Computed values

NV⁻ in diamond with back Si at (+0.1, +0.1, 0)% strain, 0.5% ¹³C and 6% ²⁹Si by PBE (216 sites) and PyCCE → contact coupling a of ¹³C at C1 129 MHz, nuclear memories per centre 0.228, Ramsey time T2* 3.81 µs, Hahn-echo time T2 1.93 ms